DFT results

At the WC level, TiTa2V3N6 (P3m1) (on the lattice of TiTa2Nb3N6) shows a density of states within about 0.4 eV of the Fermi level of 0.355 states/eV per atom, a spin polarisation near the Fermi level of -9.97 % and a largest spin moment on one atom of 0.599 μB.
According to DFT (r2SCAN), Co3PdNi8 (C2/m) has a density of states within about 0.4 eV of the Fermi level of 0.991 states/eV per atom, a spin polarisation near the Fermi level of -72.72 %, a highest zone-centre vibration of the computed cell of 302.1 cm⁻¹, a largest spin moment on one atom of 2.029 μB and an energy of mixing from CoNi2 and PdNi2 in the I4/mmm structure of 25.43 meV/atom.
According to DFT-PBEsol, CrRh4CuGa2 (P4/mmm) has a density of states within about 0.4 eV of the Fermi level of 0.667 states/eV per atom, a shear modulus (Hill average) of 79.65 GPa, a Young's modulus (Hill average) of 213.6 GPa, an elastic constant C11 of 362.6 GPa, an elastic constant C12 of 106.1 GPa and an elastic constant C13 of 201.2 GPa.
At the WC level, tetragonal HfPt (P4/nmm) shows a density of states within about 0.4 eV of the Fermi level of 0.808 states/eV per atom.
At the HISS level, tetragonal AgCa10Cu (I4/mmm) (+2.4% biaxial strain parallel to (110)) shows a density of states within about 0.4 eV of the Fermi level of 0.793 states/eV per atom, an energy relative to the unstrained cell of 6.170 meV/atom and a mean in-plane stress, positive in tension of 0.996 GPa.
At the hybrid DFT (HSE06) level, tetragonal Ge5Pb (P-4m2) shows a density of states within about 0.4 eV of the Fermi level of 0.060 states/eV per atom, a shear modulus (Hill average) of 37.65 GPa, a Young's modulus (Hill average) of 93.14 GPa, an elastic constant C11 of 109.1 GPa, an elastic constant C12 of 30.60 GPa and an elastic constant C13 of 38.50 GPa.
At the r²SCAN+D3(BJ)+SOC level, AuGa4AlSb6 (P3m1) shows a density of states within about 0.4 eV of the Fermi level of 0.235 states/eV per atom.
According to PBEsol+SOC, orthorhombic BaCo2Sb2 (Fmmm) has a density of states within about 0.4 eV of the Fermi level of 0.803 states/eV per atom, a largest spin moment on one atom of 0.837 μB and a largest orbital moment on one atom, in size of 0.071 μB.